Computed values

## LaF<sub>3</sub>(s) in P-3c1, etch reaction LaF3(s) + 3 HCOOH(g) → La(HCOO)3(g) + 3 HF(g)
RPBE//r²SCAN+rVV10 results
remark: only r2SCAN+rVV10 has a lab check's verdict
overall reaction energy per atom removed: 2.67 eV

## ZrF<sub>4</sub>(s) in C2/c, etch reaction ZrF4(s) + 3 Hhfac(g) → ZrF(hfac)3(g) + 3 HF(g)
HSE06-D3(BJ)//r²SCAN+rVV10 results
remark: only r2SCAN+rVV10 has a lab check's verdict
overall reaction energy per atom removed: 1.91 eV

## α-AlF<sub>3</sub>(01-12) with one extra AlF<sub>3</sub> formula unit, reaction Al* + 3 F* + 2 HBr(g) → AlFBr2(g) + 2 HF(g) at the added Al atom (originally bonded to 5 F), A = 1.92 nm² per surface cell
HSE06-D3(BJ)//r²SCAN+rVV10 results
remark: r2SCAN+rVV10 missed its lab check on which materials etch
overall reaction energy per atom removed: 3.46 eV

## non-crystalline HfF<sub>4</sub>, reaction Hf* + 4 F* + H(Me2amd)(g) → Hf vacancy + HfF3(Me2amd)(g) + HF(g) (Me2amd = N,N'-dimethylacetamidinate) at a top Hf atom (originally bonded to 6 F), A = 1.39 nm² per surface cell
rev-vdW-DF2//r²SCAN+rVV10 results
remark: r2SCAN+rVV10 missed its lab check on which materials etch; one site of one small amorphous model
overall reaction energy per atom removed: 2.47 eV

## bare α-Al2O3(0001), reaction Al* + 3 HCl(g) + NH3(g) → Al vacancy holding 3 H + AlCl3(NH3)(g) at a top Al atom (originally bonded to 3 O), 1.37 nm² cell
r²SCAN+rVV10 results
remark: not checked against measurements
overall reaction energy per atom removed: -3.11 eV

## β-ZrF<sub>4</sub>(100) with one extra ZrF<sub>4</sub> unit, reaction Zr* + 4 F* + CH4(g) → ZrF3(CH3)(g) + HF(g) at the added Zr atom (originally bonded to 6 F), A = 1.54 nm² per surface cell
r²SCAN+rVV10 results
remark: this method missed its lab check on which materials etch
overall reaction energy per atom removed: 4.42 eV

## NiCl2(10-14), reaction Ni* + 2 Cl* + 2 Htfac(g) → Ni vacancy + Ni(tfac)2(g) + 2 HCl(g) (tfac = trifluoroacetylacetonate) at a top Ni atom (originally bonded to 5 Cl), 1.44 nm² cell
ωB97M-V//r²SCAN+rVV10 results
remark: r2SCAN+rVV10 missed its lab check on which materials etch; another spin state is close in energy
overall reaction energy per atom removed: 2.90 eV

## HfO<sub>2</sub>(-111) (monoclinic, fluorinated surface, 18.3 F/nm²), reaction Hf* + 4 F* + HCl(g) → Hf vacancy + HfF3Cl(g) + HF(g) at a top Hf atom (originally bonded to already come out onto the surface, 6.3 Å from its site, and has 6 F), rebuilt surface, 1.31 nm² simulation cell
ωB97M-V//r²SCAN+rVV10 results
remark: r2SCAN+rVV10 missed its lab check on which materials etch; the surface has many rebuilt forms, and lower ones may exist; the surface is metastable, as it has a lower form
overall reaction energy per atom removed: 3.12 eV

## SnF<sub>4</sub>(s) in I4/mmm, etch reaction SnF4(s) + 2 HNMe2(g) → SnF2(NMe2)2(g) + 2 HF(g)
r²SCAN+rVV10 results
overall reaction energy per atom removed: 2.98 eV

## MgCl<sub>2</sub>(s) in R-3m, etch reaction MgCl2(s) + 2 HNMe2(g) → Mg(NMe2)2(g) + 2 HCl(g)
ωB97M-V//r²SCAN+rVV10 results
remark: only r2SCAN+rVV10 has a lab check's verdict
overall reaction energy per atom removed: 6.00 eV

## clean (010) facet of β-Ga<sub>2</sub>O<sub>3</sub>, reaction Ga* + 3 HCl(g) + 2 pyridine(g) → Ga vacancy holding 3 H + GaCl3(py)2(g) (py = pyridine) at a top Ga atom (originally bonded to 3 O), A = 1.37 nm² per surface cell
HSE06-D3(BJ)//r²SCAN+rVV10 results
remark: not checked against measurements; the surface is metastable, as it has a lower form
overall reaction energy per atom removed: -6.05 eV

## ZrO<sub>2</sub>(-111) (monoclinic, fluorinated surface, 18.0 F/nm²), reaction Zr* + 4 F* + 3 Hhfac(g) → Zr vacancy + ZrF(hfac)3(g) + 3 HF(g) at a top Zr atom (originally bonded to already come out onto the surface, 6.4 Å from its site, and has 6 F), rebuilt surface, 1.33 nm² simulation cell
HSE06-D3(BJ)//r²SCAN+rVV10 results
remark: r2SCAN+rVV10 missed its lab check on which materials etch; the surface has many rebuilt forms, and lower ones may exist; the surface is metastable, as it has a lower form
overall reaction energy per atom removed: 2.08 eV